Q: What does r2SCAN+rVV10//rev-vdW-DF2 give for the reaction WBr5(g) + 15/17 (CH3)3CNH2(g) → W(s) + 20/17 CH3CCH(g) + 0.4412 N2(g) + 5 HBr(g) (remark: this method missed its lab check, putting depositions too far uphill)?
A: The reaction energy without zero-point or thermal corrections is 5.53 eV, the reaction Gibbs energy at 200 °C with all gaseous species at partial pressures of 1 bar is 1.59 eV, the reaction Gibbs energy at 300 °C with all gaseous species at partial pressures of 1 bar is 0.92 eV and the reaction Gibbs energy at 400 °C with all gaseous species at partial pressures of 1 bar is 0.25 eV.

Q: What does optB88-vdW//rev-vdW-DF2 give for the reaction Ru(cymene)(tmm)(g) + 14 HCHO(g) → Ru(s) + 7 C2H2(g) + 14 CO(g) + 17 H2(g) (cymene: p-cymene, tmm: trimethylenemethane) (remark: this method missed its lab check, putting depositions too far uphill)?
A: The reaction energy without zero-point or thermal corrections is 21.85 eV, the reaction Gibbs energy at 200 °C with all gaseous species at partial pressures of 1 bar is 3.15 eV, the reaction Gibbs energy at 300 °C with all gaseous species at partial pressures of 1 bar is 0.02 eV and the reaction Gibbs energy at 400 °C with all gaseous species at partial pressures of 1 bar is -3.15 eV.

Q: What does rev-vdW-DF2 give for the reaction NiCp(NO)(g) + 23/4 O2(g) → Ni(s) + 5 CO2(g) + 1/2 N2(g) + 5/2 H2O(g) (remark: this method missed its lab check, putting depositions too far uphill)?
A: The reaction energy without zero-point or thermal corrections is -26.32 eV, the reaction Gibbs energy at 200 °C with all gaseous species at partial pressures of 1 bar is -26.86 eV, the reaction Gibbs energy at 300 °C with all gaseous species at partial pressures of 1 bar is -27.01 eV and the reaction Gibbs energy at 400 °C with all gaseous species at partial pressures of 1 bar is -27.16 eV.

Q: What does r2SCAN+rVV10//rev-vdW-DF2 give for the reaction HfI4(g) + 7/3 SiH3CH3(g) → HfSi(s) + 4/3 SiI3CH3(g) + 3 H2(g) + CH4(g) (remark: this method missed its lab check, putting depositions too far uphill)?
A: The reaction energy without zero-point or thermal corrections is 0.05 eV, the reaction Gibbs energy at 200 °C with all gaseous species at partial pressures of 1 bar is -0.78 eV, the reaction Gibbs energy at 300 °C with all gaseous species at partial pressures of 1 bar is -0.95 eV and the reaction Gibbs energy at 400 °C with all gaseous species at partial pressures of 1 bar is -1.12 eV.

Task: estimate the r2SCAN+rVV10//rev-vdW-DF2 result for the deposition of MoSi2(s) from MoCl5(g) and 9/2 SiH3N(CH3)2(g) releasing 9/2 CH3NCH2(g), 5/2 SiCl2(g) and 9 H2(g) (remark: this method missed its lab check, putting depositions too far uphill).
Answer: reaction energy without zero-point or thermal corrections 6.51 eV, reaction Gibbs energy at 200 °C with all gaseous species at partial pressures of 1 bar -1.00 eV, reaction Gibbs energy at 300 °C with all gaseous species at partial pressures of 1 bar -2.32 eV and reaction Gibbs energy at 400 °C with all gaseous species at partial pressures of 1 bar -3.65 eV

Task: estimate the rev-vdW-DF2 result for the reaction Ir(acac)(CO)2(g) + 3/2 N2H4(g) → Ir(s) + 3 HCN(g) + 4 CO(g) + 5 H2(g) (acac: acetylacetonate) (remark: this method missed its lab check, putting depositions too far uphill).
Answer: reaction energy without zero-point or thermal corrections 8.06 eV, reaction Gibbs energy at 200 °C with all gaseous species at partial pressures of 1 bar 0.13 eV, reaction Gibbs energy at 300 °C with all gaseous species at partial pressures of 1 bar -1.20 eV and reaction Gibbs energy at 400 °C with all gaseous species at partial pressures of 1 bar -2.54 eV

Q: What does rev-vdW-DF2 give for the reaction TiCl4(g) + 5/2 SiH3N(CH3)2(g) → TiSi2(s) + 5/2 CH3NCH2(g) + 1/2 SiCl2(g) + 7/2 H2(g) + 3 HCl(g) (remark: this method missed its lab check, putting depositions too far uphill)?
A: The reaction energy without zero-point or thermal corrections is 6.33 eV, the reaction Gibbs energy at 200 °C with all gaseous species at partial pressures of 1 bar is 2.15 eV, the reaction Gibbs energy at 300 °C with all gaseous species at partial pressures of 1 bar is 1.41 eV and the reaction Gibbs energy at 400 °C with all gaseous species at partial pressures of 1 bar is 0.65 eV.

Q: What does rev-vdW-DF2 give for the reaction Rh(CH2CHCHCH2)Cp(g) + 9 HCOOH(g) → Rh(s) + 18 CO(g) + 29/2 H2(g) (remark: this method missed its lab check, putting depositions too far uphill)?
A: The reaction energy without zero-point or thermal corrections is 20.92 eV, the reaction Gibbs energy at 200 °C with all gaseous species at partial pressures of 1 bar is 2.30 eV, the reaction Gibbs energy at 300 °C with all gaseous species at partial pressures of 1 bar is -0.80 eV and the reaction Gibbs energy at 400 °C with all gaseous species at partial pressures of 1 bar is -3.92 eV.

Task: estimate the r2SCAN+rVV10//rev-vdW-DF2 result for the reaction Sc(MeCp)3(g) + SiH3Cl(g) → ScSi(s) + 3 cyclo[C(CH2)CHCHCHCH](g) + 5/2 H2(g) + HCl(g) (remark: this method missed its lab check, putting depositions too far uphill).
Answer: reaction energy without zero-point or thermal corrections 6.90 eV, reaction Gibbs energy at 200 °C with all gaseous species at partial pressures of 1 bar 3.43 eV, reaction Gibbs energy at 300 °C with all gaseous species at partial pressures of 1 bar 2.82 eV and reaction Gibbs energy at 400 °C with all gaseous species at partial pressures of 1 bar 2.21 eV

Q: What does r2SCAN+rVV10//rev-vdW-DF2 give for the reaction Ni(CH2CHCH2)Cp(g) + 3 SiH3N(CH3)2(g) → NiSi2(s) + CpH(g) + SiH3CH2CHCH2(g) + 3 HN(CH3)2(g) + H2(g) (remark: this method missed its lab check, putting depositions too far uphill)?
A: The reaction energy without zero-point or thermal corrections is -1.40 eV, the reaction Gibbs energy at 200 °C with all gaseous species at partial pressures of 1 bar is -2.38 eV, the reaction Gibbs energy at 300 °C with all gaseous species at partial pressures of 1 bar is -2.63 eV and the reaction Gibbs energy at 400 °C with all gaseous species at partial pressures of 1 bar is -2.87 eV.

Q: What does r2SCAN+rVV10//rev-vdW-DF2 give for the reaction 2 Ni(PF3)4(g) + 27 [Al(CH3)2Cl]2(g) + 57/2 H2(g) → Ni2Al3(s) + 24 Al(CH3)2F(g) + 27 Al(CH3)Cl2(g) + 33 CH4(g) + 8 PH3(g) (remark: this method missed its lab check, putting depositions too far uphill)?
A: The reaction energy without zero-point or thermal corrections is -1.62 eV, the reaction Gibbs energy at 200 °C with all gaseous species at partial pressures of 1 bar is -29.41 eV, the reaction Gibbs energy at 300 °C with all gaseous species at partial pressures of 1 bar is -35.31 eV and the reaction Gibbs energy at 400 °C with all gaseous species at partial pressures of 1 bar is -41.02 eV.